Calculated properties

## bare MgO(100), C atom (bonded to O and Mo; one of 5 alike) of intact adsorbed Mo(CO)6, coverage 0.71 per nm²
PBEsol ΔSCF on r2SCAN+rVV10 geometries results
remark: its lab check passed, but had no case like this; a bond of the surface opens; less sure, as electrons probably drifted into a level that the hole pulls down
core-level C 1s binding energy (from the vacuum level of the adsorbate-free surface, calibrated to one measured line): 291.13 eV

## amorphous InGaZnO₄ with a surface OH density of 6.9 nm⁻², band of the symmetric Zn-O stretch of O bonded to Al and two Zn (mixed with the Zn-O stretch of OH bonded to two Zn; In-O stretch of OH bonded to Al and In; one mode per cell) at the reacting site after the step O-AlCl2* + H2O → O-AlCl(OH)* + HCl (earlier: AlCl3 monomer binds at O-H and loses Cl as HCl), 1.2 nm² cell
r2SCAN+rVV10 results
remark: one small patch, and a learned potential made the glass; noisy force constants; the product may have lower forms
Cartesian force constant between the bond's two atoms (along the bond): 7.9 eV/Å²

## amorphous In-Zn oxide (In:Zn = 1:5), Zn atom (bonded to 4 O; 2.73 Å from the defect) at interstitial H (charge -1; as a hydroxyl; nearest metals Zn at 2.4 Å, Zn at 2.4 Å, Zn at 2.4 Å, Zn at 2.6 Å and Zn at 2.7 Å)
r2SCAN results
remark: not checked against measurements; a learned potential made the glass; metals trap two of the electrons, and in HSE06 such forms are almost never as stable as charge +1; includes a lasting rearrangement of the glass; without the cell's charged background, about 0.2 eV higher per unit of positive charge; with the core hole its sign may differ
initial-state Zn 1s binding-energy shift (relative to its element's mean in the defect-free film): 0.17 eV
initial-state Zn 1s binding-energy shift (relative to the same atom without the defect): 0.27 eV

## organosilicate glass (SiCOH) with one methyl group to each Si (modelled as Si22C22O33H66), reaction Si-CH3 + CH3OH → Si-OCH3 + CH4 of one molecule with one Si-CH3 bond, at one 1.85 Å bond picked for a low transition state, with the attacked Si bonded to 2 O and 2 C, and the leaving C to 3 H and 1 Si at angles of 111°, 111° and 112° to the bond
transition-state theory on r2SCAN+rVV10 results
remark: not checked against measurements; the glass is a bond-switching model; no tunnelling or back reaction
log10 of the prefactor in s⁻¹ (including the zero-point term, 25 °C): 14.3
log10 of the rate constant in s⁻¹ (once the molecule is beside the bond, 400 °C): -0.4
log10 of the rate per bond in s⁻¹ (in equilibrium with the gas at 1 bar, 400 °C): -6.0
log10 of the prefactor in s⁻¹ (including the zero-point term, 400 °C): 13.2
log10 of the rate constant in s⁻¹ (once the molecule is beside the bond, 900 °C): 5.1
log10 of the rate per bond in s⁻¹ (in equilibrium with the gas at 1 bar, 900 °C): -1.3